DFT results

Nb diffusion in bulk Ru was studied in DFT (r2SCAN) (remark: this method missed its lab check), where its vacancy-mediated migration barrier of substitutional Nb on Ru sites, as an Nb–vacancy pair equals 2.37 eV.